{"compound": "Ru(0001)-(2×2) with 0.25 ML of O in hcp sites", "system": "surface Ru atom (bonded to H and 9 Ru, and to Al of the adsorbate; 1.2 Å below the adsorbate-free surface's top heavy atom) beside intact adsorbed AlHMe2, coverage 0.99 per nm²", "method": "PBEsol ΔSCF on r²SCAN+rVV10 geometries", "remark": "its lab check passed, but had no case like this; partly dissociated, with a bond stretched by over 18%; at best metastable, as a reacted form is lower", "core-level Ru 3d5/2 binding energy (from the Fermi level, calibrated to one measured line) [eV]": 279.67, "core-level Ru 3d5/2 binding-energy shift (relative to the substrate's own line) [eV]": -0.32}